Simulation summary

r2SCAN run on Co₃Fe₅V₈Ta₈ (P422) finished: density ρ = 11.39 g cm⁻³, mean NN distance = 2.458 angstrom, length of lattice vector a = 5.845 angstrom, cell length c = 9.860 angstrom, mean interatomic distance between cobalt and its 10 nearest neighbouring atoms = 2.486 angstrom, mean interatomic distance between iron and its 10 nearest neighbouring atoms = 2.516 angstrom
PBEsol run on BiIn₂Sb (P4mm) finished: density ρ = 8.191 g cm⁻³, mean NN distance = 3.045 angstrom, mean interatomic distance between bismuth and its 4 nearest neighbouring atoms = 3.087 angstrom, mean interatomic distance between antimony and its 4 nearest neighbouring atoms = 3.031 angstrom
r2SCAN run on Ba3TaTi2O9 (P-3m1) finished: density ρ = 7.021 g cm⁻³, mean NN distance = 2.167 angstrom, length of lattice vector a = 5.703 angstrom, cell length c = 6.992 angstrom, mean interatomic distance between titanium and its 6 nearest neighbouring atoms = 2.022 angstrom, mean interatomic distance between tantalum and its 6 nearest neighbouring atoms = 2.009 angstrom
r2SCAN run on NaCu2CaYS4 (P-42m) finished: density ρ = 3.184 g cm⁻³, mean NN distance = 2.539 angstrom, length of lattice vector a = 5.877 angstrom, cell length c = 6.150 angstrom, mean interatomic distance between sodium and its 4 nearest neighbouring atoms = 2.801 angstrom, mean interatomic distance between copper and its 4 nearest neighbouring atoms = 2.477 angstrom
rev-vdW-DF2 run on Cr₃TeSe₈ (P3̄m1) finished: density ρ = 5.843 g cm⁻³, mean NN distance = 2.525 angstrom, length of lattice vector a = 7.418 angstrom, cell length c = 5.459 angstrom, mean interatomic distance between tellurium and its 6 nearest neighbouring atoms = 2.728 angstrom, mean interatomic distance between chromium and its 6 nearest neighbouring atoms = 2.511 angstrom
r2SCAN+D3(BJ) run on ZrClBr₂ (Cmcm) finished: density ρ = 4.044 g cm⁻³, mean NN distance = 2.620 angstrom, length of lattice vector a = 11.81 angstrom, lattice parameter b = 6.493 angstrom, cell length c = 6.138 angstrom, mean interatomic distance between chlorine and its 2 nearest neighbouring atoms = 2.545 angstrom
PBEsol run on Ir₃Ca₅S₄O₈ (Amm2) (remark: doubtful) finished: density ρ = 5.839 g cm⁻³, lattice parameter b = 17.82 angstrom, cell length c = 10.04 angstrom, nearest-neighbor distance averaged over O atoms = 2.067 angstrom, nearest-neighbor distance averaged over S atoms = 2.262 angstrom
PBEsol run on Ga₂CuEu (Cmcm) finished: density ρ = 7.860 g cm⁻³, mean NN distance = 2.615 angstrom, length of lattice vector a = 4.057 angstrom, lattice parameter b = 10.90 angstrom, cell length c = 6.783 angstrom, mean interatomic distance between europium and its 19 nearest neighbouring atoms = 3.418 angstrom
HSE06 run on Rh₂Ti₂AsP (P4̄m2) finished: density ρ = 7.084 g cm⁻³, mean NN distance = 2.486 angstrom, mean interatomic distance between arsenic and its 4 nearest neighbouring atoms = 2.517 angstrom, mean interatomic distance between phosphorus and its 4 nearest neighbouring atoms = 2.471 angstrom
r2SCAN run on Bi₂GaZr₃TaHf₂ (Amm2) finished: density ρ = 10.98 g cm⁻³, mean NN distance = 2.824 angstrom, length of lattice vector a = 3.982 angstrom, lattice parameter b = 13.05 angstrom, cell length c = 7.561 angstrom, mean interatomic distance between hafnium and its 12 nearest neighbouring atoms = 3.118 angstrom
r2SCAN run on Y3PdPtCd4 (Cm) finished: density ρ = 8.179 g cm⁻³, mean NN distance = 2.851 angstrom, length of lattice vector a = 13.62 angstrom, lattice parameter b = 4.000 angstrom, cell length c = 9.286 angstrom, conventional unit cell angle β = 125.2 deg
r2SCAN run on SnO2 (Fd-3m) finished: density ρ = 5.597 g cm⁻³, mean NN distance = 2.100 angstrom, length of lattice vector a = 8.944 angstrom, mean interatomic distance between oxygen and its 3 nearest neighbouring atoms = 2.100 angstrom; vs lab value: SnO2 (P42/mnm): density 6.95 g/cm³ (298 K)